| compound | symmetry | theory | formation energy [eV atom⁻¹] |
|---|---|---|---|
| Co5H | I4/m | GGA-PBE | 0.04 |
| Cs3SbF6 | I4 | r2SCAN+rVV10 | -2.81 |
| CuCr2Se2SCl | P41 | r²SCAN | -0.89 |
| TlZr2O5F | Cm | r2SCANh | -2.91 |
| Sb2C6PF9 | Pm | r2SCAN+rVV10 | -1.64 |
| Ce5Pa | I41/amd | r²SCAN | 0.03 |
| MgTeS3O12 | R3 | r²SCAN | -1.51 |
| Na3Fe(PO4)2 | C2/m | r²SCAN | -2.31 |